Task: estimate the GGA-PBEsol result for KHfBr2Cl (Cmcm, orthorhombic) (remark: doubtful: the cell and its end members may not have kept one structure).
Answer: mixing enthalpy with respect to P63/mmc KHfCl3 and P63/mmc KHfBr3 -2.447 meV per atom